GGA-PBEsol predicts that NbMoO5 (space group Amm2) (+1% biaxial strain in the (010) plane) has a density of states within about 0.2 eV of the Fermi energy of 0.286 states/eV per atom, a near-E_F spin polarization of 23.91 %, an energy relative to the unstrained structure of 3.141 meV/atom and an average in-plane stress (σ_xx + σ_yy)/2 (tensile > 0) of 3.900 GPa. GGA-PBEsol predicts that Sr₂Cu₃O₅ (space group Immm) ((100) plane strained biaxially by -1%) has a density of states within about 0.2 eV of the Fermi energy of 0.448 states/eV per atom, an energy relative to the unstrained structure of 2.445 meV/atom and an average in-plane stress (σ_xx + σ_yy)/2 (tensile > 0) of -3.233 GPa.